DFT results

Compound; Space group; Case; Functional; Grain-interior phonon thermal conductivity parallel to a at 100 nm grain size [W/(m K)]; Grain-interior phonon thermal conductivity parallel to b at 100 nm grain size [W/(m K)]; κL along c in a single 100 nm grain [W/(m K)]
Mg2BiNa3O6; C2/m, #12; for T = 600 K; DFT (r2SCAN); 2.9; 2.8; 1.8